We ran DFT-r2SCAN on CdHgTe2 (P3m1, trigonal) (-3% [11-20] uniaxial strain) (remark: without LO-TO splitting) and found that its top optical phonon is 143 cm-1.
When AgAuTe (Cmcm) is calculated with SevenNet-0 (machine-learned potential) (remark: without LO-TO splitting), the top optical phonon is 163 cm-1.
When LiPF6 (R-3, rhombohedral) (+3% biaxial strain parallel to (0001), zero out-of-plane strain) is calculated with DFT-PBE (remark: without LO-TO splitting), the top optical phonon is 767 cm-1.
When CuPt-ordered Ga2PAs (R3m) (on the lattice of Al2PAs) is calculated with GFN1-xTB (tight binding) (remark: without LO-TO splitting), the top optical phonon is 347 cm-1.